Computed values

According to harmonic transition-state theory on rev-vdW-DF2, RuCl2(CO)3* + O* → RuCl2(CO)2* + CO2* on Ru(0001) (remark: this method missed its lab check on barriers; the saddle is only one stage's, and another may be higher; DFT didn't follow the whole path; further bonds break past the saddle) has a lg(kf/s⁻¹) at 200 °C, site-normalised, unit coverages of -5.6, a lg(kf/s⁻¹) at 300 °C, site-normalised, unit coverages of -2.5, a lg(kf/s⁻¹) at 400 °C, site-normalised, unit coverages of -0.3 and a log10 kb (s⁻¹ per site, unit coverages) at 300 °C of 5.2.
At the harmonic transition-state theory on RPBE//rev-vdW-DF2 level, cyclo[CH(O)CHCHCHCH](ads) → CHCHCHCHCHO(ads) on Rh(111) shows a log10 of the forward rate coefficient in s⁻¹ at 200 °C of 6.4, a log10 of the forward rate coefficient in s⁻¹ at 300 °C of 7.6, a log10 of the forward rate coefficient in s⁻¹ at 400 °C of 8.5 and a log10 kr (s⁻¹) for the reverse reaction at 300 °C of 4.5.
According to harmonic transition-state theory on r²SCAN+rVV10//rev-vdW-DF2, CH3CCHCCH2* → CH2CCHCCH2* + H* on Al/Sc-terminated Al3Sc(111) (remark: the same calculation in rev-vdW-DF2 missed its lab check on barriers) has a log10 of the forward rate coefficient in s⁻¹ at 200 °C of 4.8, a log10 of the forward rate coefficient in s⁻¹ at 300 °C of 6.2, a log10 of the forward rate coefficient in s⁻¹ at 400 °C of 7.2 and a log10 kb (s⁻¹ per site, unit coverages) at 300 °C of 7.3.
According to harmonic transition-state theory on RPBE//rev-vdW-DF2, the reaction Al(CH3CH(CH2)CH3)(iPr-amd)* → Al(iPr-amd)* + CH3CH(CH2)CH3* on Al-terminated θ-CuAl2(001) (iPr-amd: N,N'-diisopropylacetamidinate) (remark: the saddle has no imaginary mode on a rigid slab) has a log10 of the forward rate coefficient in s⁻¹ at 200 °C of 3.5, a log10 of the forward rate coefficient in s⁻¹ at 300 °C of 5.2, a log10 of the forward rate coefficient in s⁻¹ at 400 °C of 6.3 and a log10 kb (s⁻¹ per site, unit coverages) at 300 °C of 5.2.
According to harmonic transition-state theory on optB88-vdW//rev-vdW-DF2, the decomposition of adsorbed cyclo[C(CH3)(SiH3)CHCHCHCH] to adsorbed cyclo[C(CH3)(SiH2)CHCHCHCH] and adsorbed H on Si-terminated PtSi(011) (cell axes b < a < c) (remark: the same calculation in rev-vdW-DF2 missed its lab check on barriers; the barrier may be too low, as DFT didn't follow the whole path) has a log10 of the forward rate coefficient in s⁻¹ at 200 °C of 8.4, a log10 of the forward rate coefficient in s⁻¹ at 300 °C of 9.0, a log10 of the forward rate coefficient in s⁻¹ at 400 °C of 9.4, a log10 kb (s⁻¹ per site, unit coverages) at 300 °C of -0.5 and a log10 of the reaction probability per gas-surface collision at 300 °C of 0.0.
At the harmonic transition-state theory on optB88-vdW//rev-vdW-DF2 level, the reaction SiH2OC(CH3)(CHC(CH3)(O))* → SiHOC(CH3)(CHC(CH3)(O))* + H* on Ru/Si-terminated CsCl-type RuSi(110) (remark: the same calculation in rev-vdW-DF2 missed its lab check on barriers) shows a log10 of the forward rate coefficient in s⁻¹ at 200 °C of 9.0, a log10 of the forward rate coefficient in s⁻¹ at 300 °C of 9.8, a log10 of the forward rate coefficient in s⁻¹ at 400 °C of 10.4 and a log10 kb (s⁻¹ per site, unit coverages) at 300 °C of 10.6.
At the harmonic transition-state theory on r²SCAN+rVV10//rev-vdW-DF2 level, the reaction B2* → 2 B* on Ni-terminated δ-Ni2Si(100) (axes b < a < c) (remark: the same calculation in rev-vdW-DF2 missed its lab check on barriers; the saddle has no imaginary mode on a rigid slab; the surface itself rearranges) shows a log10 of the forward rate coefficient in s⁻¹ at 200 °C of 7.4, a log10 of the forward rate coefficient in s⁻¹ at 300 °C of 8.4 and a log10 of the forward rate coefficient in s⁻¹ at 400 °C of 9.1.
According to harmonic transition-state theory on RPBE//rev-vdW-DF2, *CH3CH → *CH3C + *H on t-MoSi2(112) (tetragonal phase, Si-terminated) has a log10 of the forward rate coefficient in s⁻¹ at 200 °C of 5.6, a log10 of the forward rate coefficient in s⁻¹ at 300 °C of 7.0, a log10 of the forward rate coefficient in s⁻¹ at 400 °C of 7.9 and a log10 kb (s⁻¹ per site, unit coverages) at 300 °C of 3.7.
At the harmonic transition-state theory on r²SCAN+rVV10//rev-vdW-DF2 level, RuO(OH)(a) → RuO2(a) + H(a) on the Al-terminated (100) face of RuAl (remark: the same calculation in rev-vdW-DF2 missed its lab check on barriers) shows a log10 of the forward rate coefficient in s⁻¹ at 200 °C of 3.5, a log10 of the forward rate coefficient in s⁻¹ at 300 °C of 5.1, a log10 of the forward rate coefficient in s⁻¹ at 400 °C of 6.3 and a log10 kb (s⁻¹ per site, unit coverages) at 300 °C of 5.9.
According to harmonic transition-state theory on r²SCAN+rVV10//rev-vdW-DF2, SiH4* + F* → SiH3* + HF* on Si-terminated RhSi(011) (MnP-type, b < a < c) (remark: the same calculation in rev-vdW-DF2 missed its lab check on barriers; only an estimate, as no saddle converged) has a lg(kf/s⁻¹) at 200 °C, site-normalised, unit coverages of 2.2, a lg(kf/s⁻¹) at 300 °C, site-normalised, unit coverages of 4.0, a lg(kf/s⁻¹) at 400 °C, site-normalised, unit coverages of 5.2 and a log10 kb (s⁻¹ per site, unit coverages) at 300 °C of 9.1.
According to harmonic transition-state theory on rev-vdW-DF2, SiClF3(a) → SiClF2(a) + F(a) on the Si-terminated (10-12) face of NbSi2 (remark: this method missed its lab check on barriers) has a log10 of the forward rate coefficient in s⁻¹ at 200 °C of 4.4, a log10 of the forward rate coefficient in s⁻¹ at 300 °C of 5.7, a log10 of the forward rate coefficient in s⁻¹ at 400 °C of 6.6, a log10 kb (s⁻¹ per site, unit coverages) at 300 °C of 2.5 and a log10 of the reaction probability per gas-surface collision at 300 °C of -7.9.
According to harmonic transition-state theory on r²SCAN+rVV10//rev-vdW-DF2, the reaction CH2OH* → CHOH* + H* on Sc/Si-terminated ScSi(010) (axes c < a < b) (remark: the same calculation in rev-vdW-DF2 missed its lab check on barriers) has a log10 of the forward rate coefficient in s⁻¹ at 200 °C of -5.3, a log10 of the forward rate coefficient in s⁻¹ at 300 °C of -2.2, a log10 of the forward rate coefficient in s⁻¹ at 400 °C of 0.0 and a log10 kb (s⁻¹ per site, unit coverages) at 300 °C of 4.0.
At the harmonic transition-state theory on RPBE//rev-vdW-DF2 level, the conversion of Ta(NH3)Br* to Ta(HBr)(NH2)* on N-terminated ε-TaN(10-11) shows a log10 of the forward rate coefficient in s⁻¹ at 200 °C of -6.1, a log10 of the forward rate coefficient in s⁻¹ at 300 °C of -2.7, a log10 of the forward rate coefficient in s⁻¹ at 400 °C of -0.2 and a log10 kr (s⁻¹) for the reverse reaction at 300 °C of 10.6.
At the harmonic transition-state theory on rev-vdW-DF2 level, the H-transfer step from adsorbed CH2CH to the Mo(111) surface, CH2CH* → C2H2* + H* (remark: this method missed its lab check on barriers) shows a log10 of the forward rate coefficient in s⁻¹ at 200 °C of 12.3, a log10 of the forward rate coefficient in s⁻¹ at 300 °C of 12.4, a log10 of the forward rate coefficient in s⁻¹ at 400 °C of 12.5 and a log10 kb (s⁻¹ per site, unit coverages) at 300 °C of 3.9.
According to harmonic transition-state theory on optB88-vdW//rev-vdW-DF2, the reaction of adsorbed TiHCl3 with adsorbed H to form adsorbed TiCl3 and adsorbed H2 on the Al-terminated (110) facet of Al3Ti (remark: the same calculation in rev-vdW-DF2 missed its lab check on barriers; the saddle is only one stage's, and another may be higher; DFT didn't follow the whole path) has a lg(kf/s⁻¹) at 200 °C, site-normalised, unit coverages of 3.8, a lg(kf/s⁻¹) at 300 °C, site-normalised, unit coverages of 5.5, a lg(kf/s⁻¹) at 400 °C, site-normalised, unit coverages of 6.7 and a log10 kb (s⁻¹ per site, unit coverages) at 300 °C of 6.7.
At the harmonic transition-state theory on r²SCAN+rVV10//rev-vdW-DF2 level, the decomposition of adsorbed cyclo[CH(SiCl)CHCHCHCH] to adsorbed cyclo[CH(Si)CHCHCHCH] and adsorbed Cl on Si-terminated IrSi(011) (cell axes b < a < c) (remark: the same calculation in rev-vdW-DF2 missed its lab check on barriers; the saddle is mainly another motion than the bond's breaking) shows a log10 of the forward rate coefficient in s⁻¹ at 200 °C of 4.8, a log10 of the forward rate coefficient in s⁻¹ at 300 °C of 6.4, a log10 of the forward rate coefficient in s⁻¹ at 400 °C of 7.5 and a log10 kb (s⁻¹ per site, unit coverages) at 300 °C of 8.0.